Relaxed structures from a DFT study of Nb on Mo's site beside O on Se's site in free-standing monolayer 2H-MoSe2

They can include metastable forms and reference structures, such as a clean host or a free molecule. Learned potentials proposed many of the starting structures, and made any amorphous part.

A slab (Mo35NbOSe71, charge +2, net moment 1 μB), relaxed in r2SCAN+rVV10:
108
Lattice="19.822 0 0 -9.911 17.1663 0 0 0 19" pbc="T T F"
Se 0.001 1.951 7.684
Se 3.301 1.917 7.932
Se 16.52 1.92 7.931
Se -1.67 4.782 7.917
Se 1.669 4.789 7.911
Se -0.001 7.647 7.946
Se 6.607 1.915 7.984
Se 9.913 1.913 7.992
Se 13.215 1.914 7.982
Se 4.964 4.772 7.968
Se 8.261 4.771 7.993
Se 11.563 4.771 7.992
Se 14.86 4.772 7.97
Se -3.307 7.635 7.968
Se 3.307 7.635 7.97
Se 6.612 7.63 7.988
Se 9.912 7.627 7.999
Se 13.211 7.63 7.99
Se -4.955 10.484 7.99
Se -1.654 10.497 7.977
Se 1.654 10.498 7.976
Se 4.956 10.485 7.99
Se 8.26 10.487 7.993
Se 11.563 10.488 7.995
Se -6.592 13.336 7.978
Se 6.592 13.336 7.976
Se 9.912 13.35 7.996
Se -3.298 13.353 7.986
Se 0 13.354 7.982
Se 3.298 13.353 7.983
Se -8.238 16.193 7.957
Se -4.936 16.209 7.965
Se -1.647 16.218 7.984
Se 1.648 16.218 7.983
Se 4.941 16.212 7.967
Se 8.239 16.191 7.95
Mo -1.555 2.835 9.508
Mo 1.561 2.851 9.504
Mo 3.32 0.012 9.606
Mo 6.605 0.005 9.639
Mo 9.912 0.002 9.648
Mo 13.217 0.004 9.638
Mo 16.514 0.021 9.603
Nb -0.009 0.164 9.578
Mo 4.924 2.864 9.622
Mo 14.893 2.862 9.623
Mo -3.297 5.719 9.616
Mo 0 5.712 9.575
Mo 3.299 5.711 9.613
Mo 6.6 5.723 9.646
Mo 13.222 5.721 9.647
Mo -4.95 8.572 9.646
Mo -1.647 8.578 9.626
Mo 1.646 8.581 9.625
Mo 4.951 8.573 9.644
Mo -3.302 11.443 9.645
Mo 0.001 11.442 9.639
Mo 3.302 11.445 9.643
Mo -8.226 14.292 9.64
Mo -4.957 14.309 9.64
Mo -1.647 14.311 9.645
Mo 1.649 14.311 9.644
Mo 4.955 14.307 9.639
Mo 8.228 14.29 9.637
Mo 8.257 2.865 9.651
Mo 11.569 2.866 9.65
Mo 9.911 5.718 9.657
Mo 8.257 8.583 9.656
Mo 11.565 8.583 9.657
Mo -6.603 11.442 9.652
Mo 6.606 11.443 9.65
Mo 9.91 11.442 9.654
O 0.007 1.951 10.522
Se 3.195 1.928 11.236
Se 16.625 1.93 11.239
Se -1.61 4.701 11.228
Se 1.61 4.706 11.23
Se 6.578 1.915 11.294
Se 9.913 1.91 11.31
Se 13.244 1.913 11.296
Se 4.93 4.761 11.29
Se 8.25 4.768 11.312
Se 11.572 4.768 11.314
Se 14.893 4.761 11.29
Se -3.285 7.61 11.293
Se 0.001 7.598 11.269
Se 3.285 7.608 11.288
Se 6.599 7.625 11.312
Se 9.911 7.627 11.316
Se 13.223 7.624 11.312
Se -4.947 10.481 11.307
Se -1.648 10.48 11.297
Se 1.65 10.481 11.297
Se 4.948 10.482 11.304
Se 8.255 10.492 11.316
Se 11.566 10.492 11.315
Se 0.001 13.349 11.303
Se -6.593 13.351 11.312
Se -3.301 13.356 11.301
Se 3.302 13.356 11.302
Se 6.593 13.352 11.31
Se 9.911 13.368 11.294
Se -4.963 16.229 11.291
Se -1.656 16.219 11.305
Se 1.658 16.218 11.305
Se 4.969 16.231 11.285
Se 8.262 16.249 11.266
Se -8.26 16.253 11.264

A slab (Mo35NbOSe71, charge +1), relaxed in r2SCAN+rVV10:
108
Lattice="19.822 0 0 -9.911 17.1663 0 0 0 19" pbc="T T F"
Se 0 1.941 7.68
Se 3.314 1.92 7.928
Se 16.509 1.919 7.928
Se -1.666 4.778 7.917
Se 1.667 4.779 7.916
Se 0.001 7.651 7.948
Se 6.609 1.91 7.989
Se 9.912 1.914 8.002
Se 13.214 1.91 7.989
Se 4.969 4.776 7.972
Se 8.265 4.768 7.999
Se 11.558 4.768 7.998
Se 14.854 4.776 7.972
Se -3.31 7.632 7.973
Se 3.311 7.633 7.974
Se 6.611 7.627 7.995
Se 9.912 7.628 8.009
Se 13.212 7.627 7.995
Se -4.955 10.487 7.998
Se -1.651 10.497 7.981
Se 1.652 10.497 7.981
Se 4.957 10.487 7.998
Se 8.265 10.486 8.003
Se 11.558 10.486 8.003
Se -6.582 13.329 7.978
Se 6.584 13.33 7.978
Se -3.298 13.351 7.991
Se 0.001 13.358 7.992
Se 3.299 13.351 7.991
Se 9.912 13.363 8.002
Se -8.238 16.187 7.966
Se -4.934 16.214 7.975
Se -1.642 16.214 7.988
Se 1.643 16.215 7.988
Se 4.936 16.214 7.975
Se 8.24 16.189 7.967
Mo -1.576 2.828 9.502
Mo 1.576 2.83 9.502
Mo 3.306 0.019 9.603
Mo 6.618 0 9.643
Mo 13.205 0 9.643
Mo 16.517 0.019 9.603
Nb 0.001 0.2 9.587
Mo 4.931 2.872 9.624
Mo 14.893 2.872 9.623
Mo -3.291 5.708 9.613
Mo 0.001 5.718 9.575
Mo 3.292 5.708 9.613
Mo -4.952 8.575 9.649
Mo -1.65 8.578 9.626
Mo 1.651 8.578 9.626
Mo 4.953 8.575 9.649
Mo -3.296 11.442 9.649
Mo 0.001 11.444 9.644
Mo 3.298 11.442 9.649
Mo -8.207 14.28 9.644
Mo -4.956 14.31 9.643
Mo 1.654 14.311 9.65
Mo 4.957 14.31 9.643
Mo 8.209 14.281 9.644
Mo 9.911 0.002 9.655
Mo 8.251 2.863 9.656
Mo 11.572 2.863 9.656
Mo 6.608 5.72 9.651
Mo 9.912 5.72 9.663
Mo 13.215 5.72 9.651
Mo 8.253 8.581 9.663
Mo 11.57 8.581 9.663
Mo 6.613 11.441 9.656
Mo 13.21 11.441 9.656
Mo 9.911 11.457 9.662
Mo -1.652 14.311 9.65
O -0.001 1.957 10.532
Se 3.203 1.934 11.238
Se 16.619 1.934 11.239
Se -1.605 4.697 11.222
Se 1.606 4.697 11.223
Se 6.576 1.912 11.297
Se 9.912 1.911 11.312
Se 13.247 1.912 11.296
Se 4.931 4.764 11.29
Se 8.253 4.765 11.318
Se 11.57 4.765 11.318
Se 14.892 4.764 11.289
Se -3.285 7.605 11.288
Se 0.001 7.599 11.268
Se 3.286 7.605 11.288
Se 6.596 7.621 11.316
Se 9.912 7.628 11.32
Se 13.227 7.621 11.316
Se -4.947 10.483 11.307
Se -1.645 10.477 11.299
Se 1.646 10.477 11.299
Se 4.948 10.483 11.307
Se 8.26 10.49 11.319
Se 11.563 10.49 11.319
Se -6.582 13.345 11.319
Se 6.584 13.346 11.318
Se -3.303 13.354 11.306
Se 0.001 13.351 11.305
Se 3.304 13.354 11.305
Se 9.912 13.382 11.296
Se -8.259 16.246 11.255
Se -4.964 16.236 11.286
Se -1.652 16.216 11.312
Se 1.653 16.216 11.312
Se 4.965 16.236 11.286
Se 8.261 16.247 11.254

A slab (Mo35NbOSe71, charge +1, net moment 2 μB), relaxed in r2SCAN+rVV10:
108
Lattice="19.822 0 0 -9.911 17.1663 0 0 0 19" pbc="T T F"
Se -0.002 1.952 7.681
Se 3.306 1.922 7.93
Se 16.519 1.916 7.928
Se -1.668 4.79 7.909
Se 1.67 4.78 7.917
Se -0.002 7.649 7.949
Se -8.24 16.188 7.949
Se 6.609 1.911 7.984
Se 9.908 1.913 7.997
Se 13.215 1.915 7.985
Se 4.962 4.774 7.972
Se 8.262 4.773 7.997
Se 11.561 4.769 7.997
Se 14.854 4.773 7.97
Se -3.308 7.633 7.973
Se 3.309 7.636 7.971
Se 6.612 7.629 7.996
Se 9.909 7.628 8.005
Se 13.211 7.632 7.993
Se -4.957 10.486 7.994
Se -1.653 10.5 7.98
Se 1.655 10.496 7.982
Se 4.953 10.485 7.995
Se 8.26 10.488 8
Se 11.562 10.485 8
Se -6.589 13.337 7.98
Se 6.591 13.333 7.98
Se -3.297 13.351 7.988
Se -0.002 13.355 7.988
Se 3.299 13.353 7.99
Se 9.909 13.35 7.998
Se -4.942 16.212 7.968
Se -1.646 16.218 7.987
Se 1.647 16.215 7.988
Se 4.934 16.209 7.967
Se 8.24 16.194 7.958
Mo 1.557 2.831 9.506
Mo -1.567 2.851 9.5
Mo 3.304 0.021 9.599
Mo 6.604 0.001 9.639
Mo 13.214 0.006 9.64
Mo 16.505 0.012 9.603
Nb 0.013 0.173 9.574
Mo 4.934 2.865 9.623
Mo 14.901 2.865 9.621
Mo 0.002 5.712 9.573
Mo 3.293 5.718 9.616
Mo 6.601 5.718 9.65
Mo 13.219 5.724 9.648
Mo 16.524 5.707 9.613
Mo -4.949 8.575 9.647
Mo -1.649 8.583 9.627
Mo 1.648 8.575 9.627
Mo 4.952 8.574 9.649
Mo -3.302 11.442 9.647
Mo 0.001 11.443 9.643
Mo 3.3 11.446 9.648
Mo -8.229 14.287 9.638
Mo -4.952 14.31 9.641
Mo -1.651 14.312 9.647
Mo 1.648 14.308 9.648
Mo 4.958 14.31 9.642
Mo 8.224 14.293 9.639
Mo 9.913 0.003 9.651
Mo 8.251 2.868 9.653
Mo 11.567 2.861 9.653
Mo 9.912 5.719 9.66
Mo 8.255 8.585 9.661
Mo 11.565 8.58 9.66
Mo -6.606 11.444 9.653
Mo 6.604 11.44 9.655
Mo 9.912 11.445 9.658
O -0.01 1.953 10.524
Se 3.198 1.931 11.235
Se 16.629 1.928 11.234
Se -1.609 4.704 11.227
Se 1.609 4.698 11.226
Se 6.577 1.911 11.296
Se 9.908 1.91 11.31
Se 13.248 1.916 11.293
Se 4.927 4.76 11.289
Se 8.251 4.768 11.315
Se 11.573 4.765 11.313
Se 14.891 4.761 11.288
Se -3.284 7.605 11.288
Se -0.003 7.596 11.267
Se 3.285 7.609 11.292
Se 6.599 7.622 11.313
Se 9.91 7.627 11.319
Se 13.225 7.625 11.313
Se -4.949 10.483 11.307
Se -1.648 10.481 11.299
Se 1.649 10.477 11.298
Se 4.945 10.482 11.308
Se 8.257 10.494 11.318
Se 11.566 10.491 11.317
Se -0.002 13.35 11.305
Se -6.592 13.355 11.31
Se -3.303 13.355 11.303
Se 3.303 13.358 11.304
Se 6.594 13.351 11.312
Se 9.91 13.372 11.294
Se -8.264 16.25 11.262
Se -4.974 16.234 11.284
Se -1.657 16.22 11.306
Se 1.657 16.217 11.306
Se 4.964 16.231 11.289
Se 8.263 16.257 11.258

A slab (Mo35NbOSe71, net moment 1 μB), relaxed in r2SCAN+rVV10:
108
Lattice="19.822 0 0 -9.911 17.1663 0 0 0 19" pbc="T T F"
Se 0 1.949 7.682
Se 3.307 1.92 7.93
Se 16.516 1.92 7.93
Se -1.668 4.78 7.917
Se 1.668 4.78 7.916
Se 6.607 1.912 7.987
Se 9.911 1.912 8
Se 13.216 1.912 7.988
Se 4.965 4.774 7.973
Se 8.262 4.769 7.999
Se 11.56 4.769 7.999
Se 14.857 4.774 7.973
Se -3.308 7.632 7.976
Se 0 7.648 7.952
Se 3.308 7.633 7.976
Se 6.61 7.629 7.997
Se 9.911 7.628 8.007
Se 13.212 7.629 7.997
Se -4.955 10.486 7.997
Se -1.653 10.497 7.984
Se 1.653 10.497 7.984
Se 4.955 10.487 7.997
Se 8.26 10.487 8.002
Se 11.562 10.487 8.002
Se -6.589 13.335 7.98
Se 6.59 13.335 7.98
Se -3.299 13.352 7.992
Se 0 13.355 7.992
Se 3.299 13.352 7.992
Se 9.911 13.353 8.002
Se -8.242 16.191 7.954
Se -4.939 16.212 7.971
Se -1.646 16.215 7.99
Se 1.646 16.216 7.99
Se 4.94 16.212 7.972
Se 8.242 16.191 7.955
Mo -1.567 2.834 9.505
Mo 1.567 2.834 9.504
Mo 3.306 0.019 9.6
Mo 6.608 0.002 9.641
Mo 13.214 0.001 9.641
Mo 16.516 0.02 9.601
Nb 0 0.181 9.575
Mo 4.929 2.868 9.623
Mo 14.894 2.868 9.623
Mo -3.294 5.71 9.616
Mo 0 5.712 9.575
Mo 3.294 5.71 9.616
Mo 6.603 5.72 9.65
Mo 13.219 5.72 9.65
Mo -4.95 8.575 9.649
Mo -1.649 8.578 9.629
Mo 1.649 8.578 9.629
Mo 4.951 8.575 9.649
Mo -3.3 11.444 9.649
Mo 0 11.443 9.644
Mo 3.301 11.443 9.649
Mo -8.221 14.289 9.64
Mo -4.957 14.31 9.642
Mo -1.651 14.31 9.649
Mo 1.651 14.31 9.649
Mo 4.957 14.31 9.642
Mo 8.221 14.289 9.64
Mo 9.911 0.002 9.652
Mo 8.252 2.863 9.654
Mo 11.57 2.863 9.654
Mo 9.911 5.72 9.661
Mo 8.256 8.582 9.661
Mo 11.567 8.582 9.661
Mo -6.606 11.443 9.655
Mo 6.606 11.443 9.655
Mo 9.911 11.445 9.658
O -0.001 1.953 10.531
Se 3.198 1.93 11.236
Se 16.624 1.93 11.237
Se -1.607 4.696 11.227
Se 1.607 4.696 11.226
Se 6.575 1.912 11.294
Se 9.911 1.91 11.309
Se 13.248 1.912 11.294
Se 4.93 4.761 11.289
Se 8.251 4.766 11.313
Se 11.571 4.766 11.314
Se 14.892 4.761 11.289
Se -3.285 7.605 11.289
Se 0 7.595 11.268
Se 3.286 7.605 11.289
Se 6.597 7.623 11.312
Se 9.911 7.627 11.318
Se 13.225 7.623 11.313
Se -4.948 10.483 11.307
Se -1.648 10.478 11.298
Se 1.648 10.478 11.298
Se 4.948 10.483 11.307
Se 8.257 10.492 11.317
Se 11.565 10.492 11.317
Se -6.592 13.353 11.313
Se -3.304 13.356 11.303
Se 0 13.35 11.305
Se 3.304 13.356 11.303
Se 6.592 13.353 11.313
Se 9.911 13.374 11.291
Se -4.972 16.235 11.285
Se -1.656 16.218 11.307
Se 1.657 16.218 11.307
Se 4.972 16.235 11.285
Se -8.266 16.254 11.261
Se 8.266 16.254 11.261

A slab (Mo35NbOSe71, charge +1), relaxed in HSE06:
108
Lattice="19.6876 0 0 -9.8438 17.05 0 0 0 19" pbc="T T F"
Se 0 1.925 7.69
Se 3.292 1.909 7.927
Se 16.395 1.91 7.926
Se -1.657 4.745 7.914
Se 1.657 4.745 7.914
Se 0 7.596 7.942
Se 6.565 1.9 7.984
Se 9.844 1.902 7.993
Se 13.122 1.9 7.984
Se 4.935 4.744 7.965
Se 8.208 4.737 7.988
Se 11.479 4.738 7.988
Se 14.752 4.744 7.965
Se -3.287 7.58 7.965
Se 3.287 7.58 7.965
Se 6.566 7.577 7.985
Se 9.844 7.577 7.998
Se 13.121 7.577 7.984
Se -4.922 10.415 7.99
Se -1.641 10.426 7.972
Se 1.641 10.426 7.972
Se 4.922 10.414 7.99
Se 8.208 10.417 7.993
Se 11.48 10.417 7.993
Se -6.532 13.238 7.965
Se 6.532 13.237 7.965
Se -3.275 13.264 7.985
Se 0 13.267 7.984
Se 3.275 13.264 7.986
Se 9.844 13.281 8.007
Se -8.178 16.081 7.983
Se -4.902 16.108 7.973
Se -1.631 16.108 7.981
Se 1.632 16.108 7.981
Se 4.902 16.108 7.973
Se 8.178 16.08 7.983
Mo -1.572 2.813 9.499
Mo 1.573 2.813 9.499
Mo 3.292 0.031 9.602
Mo 6.573 0.001 9.632
Mo 9.844 0.003 9.64
Mo 13.115 0.001 9.632
Mo 16.396 0.031 9.601
Nb 0 0.223 9.604
Mo 8.197 2.848 9.641
Mo 11.49 2.848 9.641
Mo 4.898 2.854 9.613
Mo 14.79 2.855 9.613
Mo -3.274 5.672 9.601
Mo 0 5.676 9.565
Mo 3.274 5.672 9.601
Mo 6.563 5.684 9.634
Mo 9.844 5.682 9.645
Mo 13.125 5.684 9.634
Mo -1.639 8.521 9.612
Mo 1.639 8.521 9.612
Mo 4.92 8.514 9.632
Mo 8.197 8.526 9.645
Mo 11.491 8.526 9.644
Mo 14.768 8.514 9.632
Mo -3.275 11.365 9.633
Mo 0 11.365 9.628
Mo 3.275 11.365 9.633
Mo 6.568 11.368 9.641
Mo 9.844 11.374 9.647
Mo 13.12 11.369 9.641
Mo -8.127 14.172 9.639
Mo -4.926 14.209 9.632
Mo -1.639 14.217 9.636
Mo 1.639 14.217 9.636
Mo 4.926 14.209 9.632
Mo 8.127 14.172 9.639
O -0.001 1.95 10.535
Se 3.188 1.929 11.231
Se 16.499 1.93 11.231
Se -1.598 4.672 11.207
Se 1.598 4.672 11.207
Se 0 7.548 11.247
Se -8.19 16.123 11.242
Se 8.19 16.123 11.242
Se 6.536 1.903 11.277
Se 9.844 1.901 11.29
Se 13.151 1.903 11.277
Se 4.901 4.736 11.27
Se 8.197 4.736 11.294
Se 11.49 4.736 11.294
Se 14.786 4.736 11.27
Se -3.264 7.555 11.267
Se 3.264 7.554 11.267
Se 6.553 7.571 11.292
Se 9.844 7.576 11.294
Se 13.135 7.571 11.292
Se -4.913 10.409 11.282
Se -1.635 10.406 11.277
Se 1.635 10.406 11.277
Se 4.913 10.409 11.283
Se 8.203 10.418 11.297
Se 11.485 10.418 11.297
Se -6.526 13.246 11.31
Se 6.526 13.246 11.31
Se -3.277 13.264 11.283
Se 0 13.259 11.283
Se 3.277 13.264 11.283
Se 9.844 13.29 11.274
Se -4.924 16.126 11.271
Se -1.639 16.108 11.292
Se 1.639 16.108 11.292
Se 4.924 16.126 11.271

A slab (Mo35NbOSe71, net moment 1 μB), relaxed in HSE06:
108
Lattice="19.6876 0 0 -9.8438 17.05 0 0 0 19" pbc="T T F"
Se 0 1.939 7.695
Se 3.284 1.908 7.935
Se 16.404 1.908 7.935
Se -1.656 4.748 7.921
Se 1.657 4.748 7.921
Se 6.562 1.899 7.99
Se 9.844 1.9 8.001
Se 13.126 1.899 7.99
Se 4.932 4.743 7.975
Se 8.206 4.737 8
Se 11.482 4.737 8
Se 14.756 4.743 7.975
Se -3.285 7.581 7.978
Se 0 7.596 7.955
Se 3.285 7.581 7.978
Se 6.565 7.578 7.998
Se 9.844 7.577 8.007
Se 13.123 7.578 7.998
Se -4.921 10.415 7.998
Se -1.642 10.426 7.986
Se 1.642 10.426 7.986
Se 4.921 10.415 7.999
Se 8.203 10.416 8.003
Se 11.484 10.416 8.003
Se -6.542 13.244 7.979
Se 6.542 13.244 7.979
Se -3.276 13.263 7.994
Se 0 13.265 7.993
Se 3.277 13.263 7.994
Se 9.844 13.263 8.008
Se -8.186 16.083 7.963
Se -4.908 16.104 7.975
Se -1.635 16.107 7.992
Se 1.635 16.107 7.992
Se 4.907 16.104 7.975
Se 8.186 16.083 7.963
Mo -1.559 2.817 9.506
Mo 1.559 2.818 9.505
Mo 3.287 0.024 9.6
Mo 6.563 0.002 9.636
Mo 9.844 0.003 9.647
Mo 13.125 0.002 9.636
Mo 16.401 0.024 9.6
Nb 0 0.188 9.58
Mo 8.196 2.845 9.648
Mo 11.491 2.845 9.648
Mo 4.896 2.851 9.618
Mo 14.791 2.851 9.619
Mo -3.273 5.672 9.612
Mo 0 5.674 9.574
Mo 3.274 5.672 9.611
Mo 6.559 5.682 9.643
Mo 13.129 5.682 9.644
Mo -4.917 8.517 9.643
Mo -1.638 8.52 9.624
Mo 1.638 8.52 9.624
Mo 4.917 8.517 9.643
Mo -6.56 11.366 9.649
Mo -3.278 11.367 9.643
Mo 0 11.367 9.639
Mo 3.278 11.367 9.643
Mo 6.561 11.366 9.649
Mo -8.156 14.186 9.637
Mo -4.924 14.212 9.638
Mo -1.639 14.214 9.644
Mo 1.639 14.214 9.644
Mo 4.924 14.212 9.638
Mo 8.157 14.186 9.637
Mo 9.844 5.682 9.654
Mo 8.2 8.524 9.654
Mo 11.488 8.524 9.654
Mo 9.844 11.364 9.653
O 0 1.943 10.53
Se 3.181 1.92 11.228
Se 16.507 1.92 11.228
Se -1.598 4.668 11.218
Se 1.598 4.668 11.218
Se 6.531 1.901 11.282
Se 9.844 1.898 11.296
Se 13.156 1.901 11.282
Se 4.898 4.731 11.278
Se 8.195 4.734 11.3
Se 11.492 4.734 11.3
Se 14.789 4.731 11.278
Se 0 7.545 11.257
Se -3.263 7.554 11.277
Se 3.264 7.554 11.277
Se 6.553 7.572 11.299
Se 9.844 7.576 11.304
Se 13.135 7.572 11.299
Se -4.914 10.412 11.294
Se -1.637 10.408 11.286
Se 1.637 10.408 11.286
Se 4.914 10.412 11.294
Se 8.2 10.42 11.304
Se 11.488 10.42 11.304
Se -6.543 13.259 11.305
Se -3.281 13.266 11.291
Se 0 13.261 11.292
Se 3.281 13.266 11.291
Se 6.543 13.259 11.305
Se 9.844 13.28 11.278
Se -8.205 16.138 11.254
Se -4.937 16.125 11.275
Se -1.645 16.109 11.294
Se 1.645 16.109 11.294
Se 4.937 16.125 11.275
Se 8.206 16.138 11.254

A slab (Mo35NbOSe71, charge -1), relaxed in r2SCAN+rVV10:
108
Lattice="19.822 0 0 -9.911 17.1663 0 0 0 19" pbc="T T F"
Se 0.002 1.945 7.681
Se 3.298 1.92 7.933
Se 16.526 1.92 7.929
Se -1.663 4.775 7.922
Se 1.665 4.775 7.924
Se -8.244 16.19 7.916
Se 8.247 16.191 7.914
Se 6.602 1.912 7.986
Se 9.91 1.911 7.998
Se 13.219 1.912 7.982
Se 4.961 4.774 7.978
Se 8.259 4.77 8.003
Se 11.561 4.77 8.001
Se 14.861 4.775 7.973
Se -3.306 7.63 7.981
Se 0.001 7.643 7.959
Se 3.306 7.63 7.983
Se 6.608 7.631 8.003
Se 9.911 7.63 8.009
Se 13.214 7.632 8.001
Se -4.955 10.488 7.997
Se -1.653 10.493 7.988
Se 1.653 10.492 7.988
Se 4.955 10.487 7.997
Se 8.258 10.488 8.003
Se 11.564 10.488 8.002
Se -6.606 13.344 7.984
Se -3.303 13.349 7.99
Se 3.302 13.349 7.988
Se 6.607 13.344 7.982
Se 9.912 13.343 7.981
Se -0.001 13.351 7.99
Se -4.945 16.209 7.964
Se -1.65 16.213 7.989
Se 1.648 16.213 7.987
Se 4.946 16.208 7.96
Nb 0.001 0.13 9.534
Mo -1.55 2.827 9.507
Mo 1.551 2.827 9.51
Mo 3.298 0.01 9.59
Mo 6.601 0.001 9.637
Mo 9.911 0 9.648
Mo 13.221 0 9.632
Mo 16.524 0.011 9.586
Mo 4.928 2.867 9.623
Mo 14.895 2.867 9.618
Mo -3.292 5.707 9.619
Mo 0 5.709 9.583
Mo 3.293 5.707 9.623
Mo 13.222 5.72 9.65
Mo -1.648 8.575 9.634
Mo 1.648 8.575 9.635
Mo -3.302 11.443 9.649
Mo 0 11.442 9.646
Mo 3.302 11.443 9.648
Mo -4.958 14.311 9.637
Mo -1.652 14.306 9.646
Mo 1.652 14.306 9.644
Mo 4.959 14.311 9.633
Mo 8.263 14.307 9.623
Mo 11.559 14.307 9.625
Mo 8.25 2.86 9.653
Mo 11.572 2.86 9.65
Mo 6.6 5.72 9.654
Mo 9.911 5.721 9.662
Mo -4.948 8.578 9.651
Mo 4.948 8.578 9.653
Mo 8.257 8.583 9.663
Mo 11.565 8.583 9.662
Mo -6.603 11.446 9.653
Mo 6.603 11.447 9.652
Mo 9.911 11.447 9.653
O 0 1.941 10.531
Se 3.192 1.918 11.228
Se 16.629 1.918 11.224
Se -1.607 4.687 11.233
Se 1.606 4.688 11.235
Se 6.571 1.908 11.292
Se 9.912 1.906 11.305
Se 13.253 1.908 11.288
Se 4.928 4.756 11.293
Se 8.25 4.764 11.313
Se 11.573 4.763 11.311
Se 14.894 4.755 11.288
Se -3.286 7.603 11.292
Se 0 7.592 11.274
Se 3.285 7.604 11.294
Se 6.597 7.626 11.314
Se 9.911 7.63 11.319
Se 13.225 7.624 11.311
Se -4.95 10.489 11.308
Se -1.649 10.479 11.299
Se 1.649 10.48 11.299
Se 4.95 10.49 11.308
Se 8.257 10.5 11.312
Se 11.565 10.499 11.312
Se -6.617 13.372 11.296
Se -3.31 13.358 11.3
Se 0.001 13.351 11.302
Se 3.311 13.359 11.298
Se 6.617 13.373 11.294
Se 9.91 13.376 11.291
Se -4.985 16.233 11.278
Se -1.66 16.217 11.3
Se 1.662 16.217 11.297
Se 4.985 16.233 11.273
Se -8.284 16.27 11.264
Se 8.284 16.271 11.26

A slab (Mo35NbOSe71, charge -1), relaxed in HSE06:
108
Lattice="19.6876 0 0 -9.8438 17.05 0 0 0 19" pbc="T T F"
Se 0 1.934 7.694
Se 3.276 1.906 7.937
Se 16.412 1.906 7.938
Se -1.652 4.743 7.927
Se 1.653 4.743 7.927
Se -8.189 16.083 7.924
Se 8.187 16.081 7.923
Se 6.56 1.898 7.988
Se 9.844 1.898 8.002
Se 13.129 1.899 7.989
Se 4.928 4.742 7.977
Se 8.205 4.738 8.004
Se 11.483 4.739 8.005
Se 14.76 4.743 7.978
Se -3.283 7.579 7.985
Se 0 7.593 7.962
Se 3.284 7.579 7.984
Se 6.564 7.58 8.004
Se 9.844 7.579 8.011
Se 13.124 7.581 8.004
Se -4.922 10.417 8.001
Se -1.642 10.423 7.992
Se 1.642 10.424 7.992
Se 4.922 10.418 8
Se 8.202 10.418 8.007
Se 11.486 10.418 8.006
Se -6.562 13.255 7.989
Se -3.28 13.259 7.994
Se 0 13.262 7.996
Se 3.28 13.259 7.995
Se 6.562 13.254 7.989
Se 9.844 13.254 7.987
Se -4.91 16.098 7.968
Se -1.636 16.103 7.993
Se 1.638 16.103 7.994
Se 4.911 16.099 7.969
Nb 0 0.131 9.538
Mo -1.544 2.811 9.508
Mo 1.543 2.81 9.508
Mo 3.28 0.011 9.588
Mo 6.558 0 9.633
Mo 9.844 0.001 9.646
Mo 13.131 0.001 9.633
Mo 16.408 0.011 9.59
Mo 4.896 2.848 9.616
Mo 8.196 2.842 9.648
Mo 11.493 2.842 9.648
Mo 14.792 2.85 9.617
Mo -3.271 5.669 9.617
Mo 0 5.673 9.579
Mo 3.272 5.669 9.616
Mo 6.555 5.681 9.646
Mo 13.132 5.682 9.647
Mo -4.914 8.52 9.648
Mo -1.636 8.519 9.63
Mo 1.637 8.519 9.63
Mo 4.915 8.52 9.647
Mo -6.558 11.369 9.65
Mo -3.28 11.365 9.646
Mo 0 11.365 9.643
Mo 3.28 11.365 9.646
Mo 6.558 11.368 9.65
Mo 9.844 11.37 9.65
Mo -4.924 14.214 9.634
Mo -1.641 14.209 9.644
Mo 1.641 14.209 9.644
Mo 4.925 14.214 9.635
Mo 8.208 14.208 9.624
Mo 11.479 14.209 9.624
Mo 9.844 5.683 9.657
Mo 8.201 8.525 9.658
Mo 11.487 8.526 9.658
O -0.001 1.929 10.523
Se 3.175 1.906 11.216
Se 16.512 1.907 11.218
Se -1.596 4.66 11.223
Se 1.597 4.659 11.222
Se 6.528 1.896 11.279
Se 9.844 1.895 11.295
Se 13.161 1.897 11.28
Se 4.896 4.724 11.278
Se 8.194 4.732 11.3
Se 11.494 4.733 11.3
Se 14.792 4.725 11.279
Se 0.001 7.542 11.263
Se -3.263 7.552 11.281
Se 3.264 7.552 11.28
Se 6.552 7.573 11.3
Se 9.844 7.579 11.306
Se 13.135 7.574 11.3
Se -4.917 10.418 11.298
Se -1.638 10.408 11.289
Se 1.638 10.408 11.289
Se 4.917 10.417 11.298
Se 8.201 10.427 11.301
Se 11.487 10.428 11.301
Se -6.572 13.281 11.286
Se -3.288 13.267 11.29
Se 0 13.261 11.293
Se 3.289 13.267 11.29
Se 6.573 13.28 11.286
Se 9.844 13.285 11.282
Se -4.948 16.123 11.268
Se -1.649 16.107 11.29
Se 1.65 16.107 11.29
Se 4.949 16.123 11.269
Se -8.223 16.159 11.257
Se 8.223 16.157 11.258
